Simulation summary

double perovskite Ba2LuNbO6 was studied in DD-r2SCANH with spin-orbit coupling, where its Eg^dir − Eg (DD-r2SCANH) equals 0.00 eV. Lu2Cu(SO4)2(TeO3)2 (space group #2) was studied in r2SCAN+rVV10, where its bulk modulus B0 equals 53 GPa. GdZrF7 (space group P21) was studied in r2SCAN+rVV10, where its density equals 4.53 g/cm^3, its formation energy ΔEcp relative to the most competing phases equals 52 meV atom⁻¹ and its crystal binding energy relative to isolated atoms equals 6.04 eV atom⁻¹. V2SiO5 (space group #141) was studied in the RPA on the spins' coupling (on r2SCAN+U's orbitals), where its RPA energy difference ΔE = E(AFM) − E(FM) equals -125 meV per magnetic atom. ZrIrBi (space group #216) was studied in G0W0@HSE06 with spin-orbit coupling, where its E_inv (G0W0, negative for inverted bands) equals 0.82 eV and its G0W0 class margin equals 0.82 eV. Within DFT (r2SCAN), MnCo5Zn4 (space group P4/mmm) is found to have a ΔEf of 0.03 eV atom⁻¹. Within diffusion Monte Carlo on cohesion (with LDA's fixed nodes), Rb2Sr(CO3)2 (space group R-3m) is found to have a DMC cohesive energy of 5.33 eV atom⁻¹. Cu2CoO4 (space group #227) was studied in r2SCAN+U, where its bulk modulus B0 equals 185 GPa.